monoclinic InSe by PET-MAD-S 1.6+D3(BJ) (machine-learned potential) -> lowest ω_opt(Γ) (< 0 if imaginary) 57.17 1/cm
MoWS2Se2 (P-6m2, No. 187) by PBE+D3(BJ) -> lowest ω_opt(Γ) (< 0 if imaginary) 32.35 1/cm
CdZnSSe (Pmm2), at 0.5 GPa by GGA-PBEsol -> lowest ω_opt(Γ) (< 0 if imaginary) 58.38 1/cm
TiZrBa2O6 (Fm-3m, No. 225), started as R3m by GGA-PBEsol -> lowest ω_opt(Γ) (< 0 if imaginary) 119.1 1/cm
In4AlP5 (R3m) by PET-MAD-S 1.6 (machine-learned potential) -> lowest ω_opt(Γ) (< 0 if imaginary) 40.30 1/cm
InMo3Te3 (P63/m, No. 176) by PET-OMAD-S (machine-learned potential) -> lowest ω_opt(Γ) (< 0 if imaginary) 36.08 1/cm
PbCa2BaO (P4/mmm, No. 123), +1% biaxial strain in the (100) plane by GGA-PBEsol -> lowest ω_opt(Γ) (< 0 if imaginary) 41.07 1/cm
GaInPAs (Pmm2, No. 25), +2.4% uniaxial strain along [010], other dimensions held by SevenNet-l3i5+D3(BJ) (machine-learned potential) -> lowest ω_opt(Γ) (< 0 if imaginary) 80.69 1/cm
SnSe2 (P42/mnm, No. 136) by GGA-PBE -> lowest ω_opt(Γ) (< 0 if imaginary) -72.52 1/cm
TaZrB2 (P4/mmm, No. 123) by MACE-MPA-0 (machine-learned potential) -> lowest ω_opt(Γ) (< 0 if imaginary) 137.8 1/cm
Ni2Co2SiGe3 (Pm, No. 6) by MACE-MPA-0 (machine-learned potential) -> lowest ω_opt(Γ) (< 0 if imaginary) 112.4 1/cm
Cd3S2Se (P3m1, No. 156) by r²SCAN -> lowest ω_opt(Γ) (< 0 if imaginary) 32.95 1/cm
MgGaB2C2 (Pmm2) by PET-OMat-S (machine-learned potential) -> lowest ω_opt(Γ) (< 0 if imaginary) 40.56 1/cm
ZrBi2PbO6 (I-42m, No. 121) by SevenNet-l3i5 (machine-learned potential) -> lowest ω_opt(Γ) (< 0 if imaginary) -258.9 1/cm
TiPdSi2 (Pmn21, No. 31) by MACE-MPA-0 (machine-learned potential) -> lowest ω_opt(Γ) (< 0 if imaginary) 86.65 1/cm
Zr2CSi (R-3m) by PET-OMat-S (machine-learned potential) -> lowest ω_opt(Γ) (< 0 if imaginary) 153.4 1/cm